Calculated properties

r²SCAN predicts that SrLuFe2O5 in P4/mmm has a magnetization M of 0.94 μ_B/atom. rigid-ion Morse (force field) gives Zn4SnGeO8 in #12 a Voigt–Reuss–Hill shear modulus of 75.28 GPa, a Young's modulus (Voigt–Reuss–Hill average) of 196.4 GPa, a ν (Hill average) of 0.304, a longitudinal wave speed c_L in a polycrystal of 6.470 km/s, a transverse acoustic velocity v_T in polycrystalline form of 3.430 km/s and a Debye temperature Θ_D from the average sound velocity of 516.9 K.